Computed values

| crystal | case | theory | remark | E_diss at 0 K [eV] |
|---|---|---|---|---|
| gas-phase dissociation Se(NHMe)2⁺ → Se(NHMe) + NHMe⁺ (rearranged) | - | ωB97M-V//ωB97X-D3(BJ) | not checked against measurements | 0.41 |
| the gas-phase dissociation Mo(CF3)Cl5⁻ → Mo(CF3)Cl4 + Cl⁻ | - | ωB97M-V//ωB97X-D3(BJ) | not checked against measurements; far from the other functionals | 2.47 |
| the gas-phase dissociation H2O2⁺ → OH⁺ + OH | parent molecule: hydrogen peroxide | ωB97M-V//ωB97X-D3(BJ) | not checked against measurements | 4.59 |
| gas-phase dissociation WCl5(PMe3)⁻ → WCl5⁻ + PMe3 | - | ωB97M-V//ωB97X-D3(BJ) | not checked against measurements; far from the other functionals | 1.27 |
| gas-phase fragmentation of CrOBr₃⁺ to Br⁺ and neutral CrOBr₂ | - | ωB97M-V//ωB97X-D3(BJ) | not checked against measurements; unsure, as CCSD(T) disagrees; the double hybrid and the other functionals disagree; a ground state's spin is unsure | 3.17 |
| the gas-phase dissociation InH2Ph⁺ → InH2 + Ph⁺ | - | ωB97M-V//ωB97X-D3(BJ) | not checked against measurements | 2.75 |
| gas-phase dissociation GeCpMe3⁺ → GeMe3⁺ + Cp | - | ωB97M-V//ωB97X-D3(BJ) | not checked against measurements | 1.38 |
| the gas-phase dissociation YCl2(SH)⁻ → YCl(SH) + Cl⁻ | - | ωB97M-V//ωB97X-D3(BJ) | not checked against measurements | 3.18 |
| gas-phase dissociation InMe3(NHMe2)⁻ (in loosely held pieces) → InMe2(NHMe2) + CH3⁻ | - | ωB97M-V//ωB97X-D3(BJ) | not checked against measurements; the ion is at best metastable; a dipole-bound anion wouldn't show in this basis | 2.49 |
| gas-phase dissociation ZnCl(NEt2)⁻ → Zn(NEt2) + Cl⁻ | - | ωB97M-V//ωB97X-D3(BJ) | not checked against measurements | 1.52 |
| the gas-phase dissociation SnH3F⁻ → SnH3 + F⁻ | - | ωB97M-V//ωB97X-D3(BJ) | not checked against measurements | 1.86 |
| gas-phase dissociation Pt(MeCp)Me2⁺ → PtMe2⁺ + MeCp | - | ωB97M-V//ωB97X-D3(BJ) | not checked against measurements | 3.91 |
| gas-phase reaction PO₂F⁻ → PO₂ + F⁻ | - | ωB97M-V//ωB97X-D3(BJ) | not checked against measurements | 3.72 |
| gas-phase reaction SnFBr₃⁻ → SnBr₃ + F⁻ | - | ωB97M-V//ωB97X-D3(BJ) | not checked against measurements | 3.82 |
| gas-phase dissociation GeH(NMe2)⁺ → GeH⁺ + NMe2 | - | ωB97M-V//ωB97X-D3(BJ) | not checked against measurements | 2.62 |
| the gas-phase dissociation Mg(NEt2)(OH)⁻ → Mg(NEt2)⁻ + OH | - | ωB97M-V//ωB97X-D3(BJ) | not checked against measurements | 3.81 |